DFT results

At the r²SCAN molecular dynamics level, the recoil ejection of O from the surface of bare bixbyite In2O3(111) (one trajectory with 7.58 eV imparted along the outward normal to O lying 1.36 Å below the uppermost atom and held to the surface by 4 O-In bonds, 1.78 nm² surface cell at 0 K) shows a magnetic moment within the O's atomic spheres (at 5.68 fs) of 0.00 μB, a magnetic moment within the O's atomic spheres (at 11.63 fs) of 0.00 μB, a magnetic moment within the O's atomic spheres (at 17.13 fs) of 0.00 μB, a magnetic moment within the O's atomic spheres (at 25.12 fs) of 0.60 μB, a magnetic moment within the O's atomic spheres (at 35.67 fs) of 1.16 μB and a magnetic moment within the O's atomic spheres (at 48.65 fs) of 1.28 μB.